Simulation summary

formula, space group, system, theory, remark, result
MoO2Cl2 adsorbed on Mo(110)-(2×1)-O with 0.5 ML O in threefold hollows, -, "undissociated, 0.89 molecules/nm²", vdW-DF2, "not checked against measurements; partly dissociated, with a bond stretched by over 18%", adsorbate binding energy E_b (more negative = stronger binding) -1.59 eV
"gas-phase electron–ReOCl collision process yielding the ReCl⁺ fragment ion, a neutral O atom and 2 free electrons", -, -, PBE0-D3(BJ)//ωB97X-D3(BJ), "not checked against measurements; includes a large, rough spin-orbit shift", 0 K thermochemical threshold energy 14.32 eV
the gas-phase reaction SiCl3(OtBu) → SiCl2(OtBu) + Cl, -, -, a collision-limit estimate on r2SCAN-D4//PBE0-D3(BJ), not checked against measurements, upper bound on log10(k∞/s⁻¹) at 200 °C -32.7; upper bound on log10(k∞/s⁻¹) at 300 °C -24.0; upper bound on log10(k∞/s⁻¹) at 400 °C -17.8
gaseous MoF, -, name: molybdenum monofluoride, ωB97M-V//ωB97X-D3(BJ), a ground state's spin is unsure, ΔE for anion relaxation from the neutral equilibrium structure -0.02 eV
[VO2Cl(OH)]⁻(aq), -, "tetrahedral, S = 0", ωB97M-V/SMD//B3LYP-D4 with 12 explicit outer waters, -, total IAO charge on the outer water molecules -0.18 e
Ta(C2H4)I4* dissociation to TaI4* + C2H4* on Al3Ta(110)-Al, -, -, rev-vdW-DF2, this method puts whole depositions too far uphill, Δ_rE for separately adsorbed species -0.71 eV
amorphous Si3N4 with 4.3 NH2 and 4.3 NH per nm², -, "reaction N-H* + AlMe3 → N-AlMe2* + CH4 (AlMe3 = trimethylaluminium), 1.16 nm² cell", r2SCAN+rVV10, its edge-sharing tetrahedra may be unusually reactive; one patch of a glass that a learned potential made; the slab has a lower form, length of the new Al-N bond in the product 1.78 Å
gas-phase dissociation SeH(NEtMe) → Se(NEtMe) + H, -, -, ωB97M-V//ωB97X-D3(BJ), not checked against measurements, bond dissociation energy at 0 K 2.71 eV
SiI4 on amorphous HfO2 with 6.7 OH/nm², -, "undissociated, 0.84 molecules/nm²", r2SCAN+rVV10, "one small patch, and a learned potential made the glass; at best metastable, as a reacted form is lower in r2SCAN+rVV10", net atoms-in-molecules (Bader) charge on the adsorbate 0.19 e; VL shift upon adsorption 1.55 eV
octafluorocyclobutane adsorbed on amorphous SiO2 with 4.1 Si-CH3 per nm², -, "coverage 0.69 per nm², intact", rev-vdW-DF2//r2SCAN+rVV10, "not checked against measurements; one small patch, and a learned potential made the glass", adsorbate binding energy E_b (more negative = stronger binding) -0.28 eV
gaseous Ti(tBu)Cl3, -, name: (tert-butyl)trichlorotitanium, ωB97M-V//ωB97X-D3(BJ), -, proportion of C 2p character in the vertically ionised molecular orbital 47 %; proportion of Ti 3d character in the vertically ionised molecular orbital 27 %; proportion of H 1s character in the vertically ionised molecular orbital 15 %; proportion of Cl 3p character in the vertically ionised molecular orbital 4 %; √⟨r²⟩ of the orbital emptied upon vertical ionization 1.8 Å
"aqueous conversion of [Zn(C2H2O2S)(H2O)4] (octahedral, singlet, ligand bound by 1 carboxyl O and 1 thiol S) to [Zn(C2H2O2S)(H2O)3] (trigonal bipyramidal, singlet, ligand bound by 1 carboxyl O and 1 thiol S)", -, "balanced by liquid water; ligand, in any protonation state: thioglycolate", r2SCAN-D4/SMD//B3LYP-D4 with no outer waters, not checked against measurements, Gibbs energy change under standard-state conditions at 25 °C -9.4 kJ mol⁻¹
surface reaction MoNF3(ads) + H(ads) → MoNF2(ads) + HF(ads) on Mo/N-terminated β-Mo2N(001), -, -, rev-vdW-DF2, this method puts whole depositions too far uphill, Δ_rE for separately adsorbed species 1.92 eV
zincblende SiGe, -, "Cd_{Si} defect, ordered phase of the alloy, minimum-energy defect configuration at each q", DD-r2SCAN, not checked against measurements, (-/2-) double acceptor level above the valence band 0.55 eV; ∂(ε(-1/-2) − E_VBM)/∂P 2 meV/GPa; pressure coefficient of E_C − ε(-1/-2) -19 meV/GPa
gaseous GaF3(CO), -, -, PBE0-D3(BJ), -, Ga-F internuclear separation (center-ligand) 1.732 Å; Ga-C internuclear separation (center-ligand) 2.270 Å; central Ga atomic charge from intrinsic atomic orbitals 1.44 e; net atomic charge of the central gallium atom by Bader partitioning 2.06 e
low-density non-crystalline InGaZnO4 (mass density 5.24 g/cm³), -, "Ga atom (bonded to 4 O; 2.69 Å from the defect) at interstitial H (charge -1; as a hydroxyl; nearest metals Zn at 2.5 Å, Ga at 2.7 Å, In at 2.9 Å, Ga at 3.3 Å and Ga at 3.6 Å)", HSE06 on r2SCAN geometries, "such values missed their lab check; a learned potential made the glass; metals trap two of the electrons, and in HSE06 such forms are almost never as stable as charge +1; includes a lasting rearrangement of the glass", ⁷¹Ga quadrupolar coupling constant C_Q 16.8 MHz
diamond cubic Si, -, "As_{i} defect, total magnetization (μB): 1 for q = 0, 0 for q = -1", DFT-HSE06, -, ΔQ (0/-1) 5.64 amu^½ Å; largest shift in atomic position between the relaxed 0 and -1 charge states 0.62 Å
bare copper(111), -, "reaction C4H10O3P* + H2 → BuPO3H2 + H* at a full inhibitor layer of butylphosphonic acid (bound by BuPO3H2 → PC4H10O3* + ½ H2; 5.4 per nm²), surface cell area 1.48 nm²", r2SCAN+rVV10, this method missed its lab check on layers' densities and losses; includes a rearrangement of the surface; other bonds change too; the saddle may be that of another motion; the top comes before the co-reactant splits, ΔE‡ (from the adsorbed state) 0.92 eV
"shorted PbTiO3-based FeCAP (P4mm phase, (001) orientation) with Pt(001) electrodes", -, "17 cation layers, TiO2-terminated, -3% biaxial strain, fcc Pt strained to match the film, abrupt interfaces, single domain", TASK on r2SCAN+rVV10 geometries, the same calculation in HSE06 missed its lab check, electron SBH at the interface on the tail side of the polarization vector 1.69 eV; E_C − E_F at the interface that the polarisation points towards 1.81 eV; Φ_p (P pointing away from the interface) 0.94 eV; p-type Schottky barrier with polarisation pointing towards the interface 0.82 eV
bare α-Al2O3(0001), -, "recoil ejection of O from the surface, kick 25° from the outward normal at a random open azimuth to the O atom, which has 3 O-Al bonds to the surface and lies 0.14 Å below the highest atom, 1.37 nm² cell at 0 K, one trajectory after a recoil of 14.09 eV", r2SCAN molecular dynamics, -, net upward shift of the oxygen atom 44.97 fs into the trajectory 3.53 Å; net upward shift of the oxygen atom 55.71 fs into the trajectory 4.01 Å; net upward shift of the oxygen atom 69.5 fs into the trajectory 4.51 Å; net upward shift of the oxygen atom 86.57 fs into the trajectory 5.04 Å
C, "P6_3/mmc, no. 194", "graphite-like structure, under pure shear stress on (0001) along [1-100]", rev-vdW-DF2, "the same calculation in r2SCAN+rVV10 missed its lab check; so low a stress is rough, and there may be a later peak", theoretical shear strength at the first true-stress peak 0.21 GPa
SiHCl* ⟶ SiH* + Cl* at the Si-terminated (011) facet of PtSi (lattice constants b < a < c), -, -, RPBE//rev-vdW-DF2, -, E_a from the adsorbed reactant 0.47 eV
amorphous InGaZnO_x (In/Ga/Zn molar ratio 1/1/4), -, "In atom (neighbours O at 2.01, 2.09, 2.17, 2.20 and 2.22 Å; nearest metal Zn at 2.67 Å; 4.36 Å from the defect) at an O vacancy (charge +1; the missing O was bonded to 1 Ga and 3 Zn; nearest metals Ga at 1.7 Å, Zn at 1.7 Å, Zn at 2.2 Å, Zn at 2.6 Å and Zn at 2.9 Å)", LAK on r2SCAN geometries, a learned potential made the glass; this form is never the stable one in HSE06, N_s↑ − N_s↓ in the atom's PAW sphere 0.001 electrons; p-electron spin moment of the atom within its PAW sphere 0.000 electrons; net spin of d character in the atom's projector augmented-wave sphere 0.000 electrons
single W adatom on W(110) with a 3:1 W:In mixed surface layer, -, -, r2SCAN+rVV10, "the adatom is metastable, as it's lower once it enters or rearranges the surface; the added element's arrangement is assumed", minimum adatom–W distance in the ground-state adsorption geometry 2.47 Å; height above the topmost atom of the clean surface at the most stable adsorption site 1.17 Å; Bader charge at the lowest-energy site -0.22 e; unsigned Hirshfeld spin moment of the adatom in its ground-state adsorption site 0.00 μB